r²SCAN on r²SCAN+rVV10 geometries predicts that a C atom (bonded to 3 H and C; C-C 1.53 Å) of intact adsorbed ZnEt2 on pristine Mo(110) (coverage 0.89 × 10¹⁴ cm⁻²) (remark: at best metastable, as a reacted form is lower) has a Bader effective charge of carbon in the ground state of 0.04 e.

r²SCAN on r²SCAN+rVV10 geometries gives a C atom (in C2H5; bonded to 3 H and C; one of 2 alike) of reacted GaEt3 (split into C2H5Ga (on Ni) and 2 × C2H5 (on Si)) on NiSi(010) (clean surface, Pnma indexing, b = shortest axis) (coverage 0.89 × 10¹⁴ cm⁻²) (remark: the thin slab distorts; the surface is metastable, as it has a lower form; other products may be lower) a Bader effective charge of carbon in the ground state of -0.04 e, a Bader charge of C with the core hole (hole charge included) of -1.12 e, a number of electrons gained by the adsorbate on core-hole formation from Bader analysis, which overestimates the charge transfer of 0.45 and a range of initial-state C 1s core-level shifts among like atoms (max − min) of 0.19 eV.

r²SCAN on r²SCAN+rVV10 geometries predicts that a C atom (in CH3O3S; bonded to 3 H and S) of the adsorbed product of the step OH* + MeSO3H → O3SMe* + H2O on amorphous SiO2 bearing 4.1 OH groups per square nanometer (coverage 0.69 × 10¹⁴ cm⁻²) (remark: one small patch, and a learned potential made the glass; the surface is metastable, as it has a lower form; the product may have lower forms) has a Bader effective charge of carbon in the ground state of -0.20 e, a Bader charge of C with the core hole (hole charge included) of -1.21 e and a number of electrons gained by the adsorbate on core-hole formation from Bader analysis, which overestimates the charge transfer of 0.08.

r²SCAN on r²SCAN+rVV10 geometries predicts that a C atom (bonded to 2 H, C and Ga, and to Al of the surface) of intact adsorbed GaEt3 on clean α-Al2O3(0001) surface (coverage 0.73 × 10¹⁴ cm⁻²) (remark: at best metastable, as a reacted form is lower) has a Bader effective charge of carbon in the ground state of -0.67 e, a Bader charge of C with the core hole (hole charge included) of -1.32 e and a number of electrons gained by the adsorbate on core-hole formation from Bader analysis, which overestimates the charge transfer of 0.16.

r²SCAN on r²SCAN+rVV10 geometries predicts that a C atom (in C2H5; bonded to 2 H and C, and to O of the surface) of reacted GaEt3 (split into C2H5Ga (on Ir and O), C2H5 (on O) and C2H5 (on Ir)) on p(2×2)-O/Ir(111) (0.25 ML, fcc hollow) (coverage 0.98 × 10¹⁴ cm⁻²) (remark: other products may be lower) has a Bader effective charge of carbon in the ground state of 0.47 e, a Bader charge of C with the core hole (hole charge included) of -0.58 e and a number of electrons gained by the adsorbate on core-hole formation from Bader analysis, which overestimates the charge transfer of 0.92.

r²SCAN on r²SCAN+rVV10 geometries predicts that a C atom (bonded to 3 H and N; one of 6 alike) of intact adsorbed SiH(NMe2)3 on pristine Cu(111) (coverage 1.14 × 10¹⁴ cm⁻²) has a Bader effective charge of carbon in the ground state of 0.41 e, a Bader charge of C with the core hole (hole charge included) of -0.77 e and a number of electrons gained by the adsorbate on core-hole formation from Bader analysis, which overestimates the charge transfer of 0.41.

r²SCAN on r²SCAN+rVV10 geometries predicts that a C atom (bonded to 2 H and 2 C; 3.2 Å above the adsorbate-free surface's top heavy atom) of intact adsorbed butanal on clean (100)-oriented TiN surface (coverage 0.86 × 10¹⁴ cm⁻²) (remark: the hole is probably overscreened in this small cell) has a Bader charge of C with the core hole (hole charge included) of -1.04 e and a number of electrons gained by the adsorbate on core-hole formation from Bader analysis, which overestimates the charge transfer of 0.47.

r²SCAN on r²SCAN+rVV10 geometries predicts that a C atom (in C2F3O2; bonded to 2 O and C) of the adsorbed product of the step OH* + CF3COOH → O2CCF3* + H2O on hydroxyl-covered anatase TiO2(001) with a terminal OH density of 4.7 × 10¹⁴ cm⁻² (coverage 0.78 × 10¹⁴ cm⁻²) (remark: the real surface's full reconstruction is left out; the product may have lower forms) has a Bader effective charge of carbon in the ground state of 1.77 e.

r²SCAN on r²SCAN+rVV10 geometries gives a C atom (in C7H20NSi, which has no bond to the surface; bonded to 3 H and Si; C-Si 1.87 Å) of reacted SiMe3(NEt2) (turned into C7H20NSi (with H from the slab, with no bond to the surface)) on (0001) surface of ruthenium with every fcc hollow occupied by one hydrogen atom (coverage 0.99 × 10¹⁴ cm⁻²) (remark: other products may be lower; a charge-transfer final state, so the main line may lie higher) a Bader charge of C with the core hole (hole charge included) of -1.54 e and a number of electrons gained by the adsorbate on core-hole formation from Bader analysis, which overestimates the charge transfer of 0.75.

r²SCAN on r²SCAN+rVV10 geometries predicts that a C atom (in C2H3O; bonded to O and C, and to N of the surface) of reacted acetic acid (split into C2H3O (on N and Si) and OH (on Si)) on clean β-Si3N4(0001) slab (coverage 0.67 × 10¹⁴ cm⁻²) (remark: the surface is metastable, as it has a lower form; other products may be lower; less sure, as electrons probably drifted into a level that the hole pulls down) has a Bader charge of C with the core hole (hole charge included) of 0.12 e and a number of electrons gained by the adsorbate on core-hole formation from Bader analysis, which overestimates the charge transfer of 1.32.

r²SCAN on r²SCAN+rVV10 geometries predicts that a C atom (in C8H11O2Si; bonded to 3 H and O; one of 2 alike) of the adsorbed product of the step Si-H* + SiPh(OMe)3 → Si-SiPh(OMe)2* + MeOH on Si(100)-(2×1) with two H atoms per dimer, one at each end (coverage 0.85 × 10¹⁴ cm⁻²) (remark: the product may have lower forms) has a Bader effective charge of carbon in the ground state of 0.44 e, a Bader charge of C with the core hole (hole charge included) of -0.58 e and a number of electrons gained by the adsorbate on core-hole formation from Bader analysis, which overestimates the charge transfer of 0.36.

r²SCAN on r²SCAN+rVV10 geometries predicts that a C atom (bonded to 3 H and Pt; one of 2 alike) of intact adsorbed Pt(MeCp)Me3 on TiSi2(001) (Strukturbericht C54, clean surface) (coverage 0.64 × 10¹⁴ cm⁻²) (remark: the thin slab distorts; the surface is metastable, as it has a lower form; partly dissociated, with a bond stretched by over 18%; at best metastable, as a reacted form is lower) has a Bader effective charge of carbon in the ground state of -0.15 e, a Bader charge of C with the core hole (hole charge included) of -1.08 e, a number of electrons gained by the adsorbate on core-hole formation from Bader analysis, which overestimates the charge transfer of 0.87 and a range of initial-state C 1s core-level shifts among like atoms (max − min) of 0.07 eV.